Calculated properties

Task: estimate the DD-PBE0 on HSE06 geometries result for the complex formed by a substitutional N impurity at the O site and a substitutional N impurity at the O site in monoclinic ZrO2 in P21/c (charge +3, spin 1/2, on the O site with 3 Zr at a mean 2.09 Å and the O site with 3 Zr at a mean 2.09 Å, about C1 symmetry, nucleus: Zr with 5 O at 2.01 to 2.13 Å and 2 N at 2.30 to 2.36 Å, 2.3 Å from the atom with the most spin) (remark: the isotropic part is numerically unsure by about 3 MHz; the isotropic part lacks core polarization).
Answer: isotropic ⁹¹Zr hyperfine coupling a 25.7 MHz

Q: What does DFT-HSE06 give for Al on Zr's site next to N on O's site in HfZrO4 in Pc (polar orthorhombic phase, Hf and Zr in alternate (001) planes, charge -1, spin 1/2, on the O site with 1 Hf and 2 Zr at a mean 2.11 Å, about C1 symmetry, nucleus: Zr with 6 O at 2.02 to 2.35 Å and 1 N at 2.25 Å, 2.25 Å from the atom with the most spin) (remark: the isotropic part is numerically unsure by about 3 MHz; the isotropic part lacks core polarization)?
A: The isotropic ⁹¹Zr hyperfine coupling a is 11.0 MHz.